First-principles data

Compound, Functional, Result
"GaAs, doped with 10^18.5 cm⁻³ Be, grown at 850 °C with anion share 0.5", HSE (33% exact exchange) with PBEsol spin-orbit shift, acceptor level E_A 0.0205 eV
Cl–Si–O–Si(O)–H dimers at −1.5% strain, "Quantum ESPRESSO (PBE, equivalent core)", "oxygen 1s binding-energy shift ΔE_B -0.36 eV; ΔBE(Si 2p, left atom) 1.81 eV"